[scalar-relativistic r2SCAN] an isolated pair of neutral Ar and Hg atoms, lowest electronic state found, the interaction energy over the bare nuclei's repulsion (remark: not checked against measurements): φ(r = 1.3 Å) = 0.00312, φ(r = 1.4 Å) = 0.00232, φ(r = 1.5 Å) = 0.00173, φ(r = 1.6 Å) = 0.00129, φ(r = 1.8 Å) = 0.000735, φ(r = 2 Å) = 0.000427
[scalar-relativistic r2SCAN] an isolated pair of neutral Au and Hg atoms, lowest electronic state found, the interaction energy over the bare nuclei's repulsion (remark: not checked against measurements): φ(r = 0.45 Å) = 0.0407, φ(r = 0.5 Å) = 0.0314, φ(r = 0.6 Å) = 0.0197, φ(r = 0.7 Å) = 0.0130, φ(r = 0.8 Å) = 0.00870, φ(r = 0.9 Å) = 0.00596
[scalar-relativistic r2SCAN] an isolated pair of neutral Mn and Mo atoms, lowest electronic state found, the interaction energy over the bare nuclei's repulsion (remark: not checked against measurements): φ(r = 0.6 Å) = 0.0381, φ(r = 0.7 Å) = 0.0244, φ(r = 0.8 Å) = 0.0153, φ(r = 0.9 Å) = 0.00979, φ(r = 1 Å) = 0.00629, φ(r = 1.1 Å) = 0.00401
[scalar-relativistic r2SCAN] indium–cesium neutral-atom pair in isolation, lowest electronic state found, the interaction energy over the bare nuclei's repulsion (remark: not checked against measurements): φ(r = 2.4 Å) = 0.000106, φ(r = 2.6 Å) = 3.4e-05, φ(r = 2.8 Å) = -8.98e-06, φ(r = 3 Å) = -3.31e-05
[scalar-relativistic r2SCAN] an isolated pair of neutral Zn and Os atoms, lowest electronic state found, the interaction energy over the bare nuclei's repulsion (remark: not checked against measurements; lacks spin-orbit coupling, which matters here): φ(r = 1.6 Å) = 0.000508, φ(r = 1.8 Å) = 0.000192, φ(r = 2 Å) = 2.52e-05, φ(r = 2.2 Å) = -4.76e-05, φ(r = 2.4 Å) = -6.9e-05
[scalar-relativistic r2SCAN] yttrium–molybdenum neutral-atom pair in isolation, lowest electronic state found, the interaction energy over the bare nuclei's repulsion (remark: not checked against measurements): φ(r = 0.7 Å) = 0.0239, φ(r = 0.8 Å) = 0.0169, φ(r = 0.9 Å) = 0.0118, φ(r = 1 Å) = 0.00815, φ(r = 1.1 Å) = 0.00558, φ(r = 1.2 Å) = 0.00381
[scalar-relativistic r2SCAN] technetium–iodine neutral-atom pair in isolation, lowest electronic state found, the interaction energy over the bare nuclei's repulsion (remark: not checked against measurements; r2SCAN's free Tc atom has a configuration that isn't the lowest in CCSD(T)): φ(r = 1.1 Å) = 0.00592, φ(r = 1.2 Å) = 0.00427, φ(r = 1.3 Å) = 0.00308, φ(r = 1.4 Å) = 0.00219, φ(r = 1.5 Å) = 0.00152, φ(r = 1.6 Å) = 0.00103
[scalar-relativistic r2SCAN] manganese–platinum neutral-atom pair in isolation, lowest electronic state found, the interaction energy over the bare nuclei's repulsion (remark: not checked against measurements; lacks spin-orbit coupling, which matters here): φ(r = 1.6 Å) = 0.000278, φ(r = 1.8 Å) = -5.74e-05, φ(r = 2 Å) = -0.000211
[scalar-relativistic r2SCAN] titanium–tantalum neutral-atom pair in isolation, lowest electronic state found, the interaction energy over the bare nuclei's repulsion (remark: not checked against measurements): φ(r = 0.3 Å) = 0.117, φ(r = 0.35 Å) = 0.0909, φ(r = 0.4 Å) = 0.0708, φ(r = 0.45 Å) = 0.0555, φ(r = 0.5 Å) = 0.0440, φ(r = 0.6 Å) = 0.0287
[scalar-relativistic r2SCAN] yttrium–bismuth neutral-atom pair in isolation, lowest electronic state found, the interaction energy over the bare nuclei's repulsion (remark: not checked against measurements; lacks spin-orbit coupling, which matters here): φ(r = 1.1 Å) = 0.00466, φ(r = 1.2 Å) = 0.00345, φ(r = 1.3 Å) = 0.00257, φ(r = 1.4 Å) = 0.00190, φ(r = 1.5 Å) = 0.00140, φ(r = 1.6 Å) = 0.00103
[scalar-relativistic r2SCAN] boron–mercury neutral-atom pair in isolation, lowest electronic state found, the interaction energy over the bare nuclei's repulsion (remark: not checked against measurements): φ(r = 0.5 Å) = 0.0569, φ(r = 0.6 Å) = 0.0394, φ(r = 0.7 Å) = 0.0270, φ(r = 0.8 Å) = 0.0184, φ(r = 0.9 Å) = 0.0126, φ(r = 1 Å) = 0.00876
[scalar-relativistic r2SCAN] boron–chlorine neutral-atom pair in isolation, lowest electronic state found, the interaction energy over the bare nuclei's repulsion (remark: not checked against measurements): φ(r = 0.07 Å) = 0.627, φ(r = 0.1 Å) = 0.532, φ(r = 0.125 Å) = 0.468, φ(r = 0.15 Å) = 0.417, φ(r = 0.2 Å) = 0.339, φ(r = 0.25 Å) = 0.278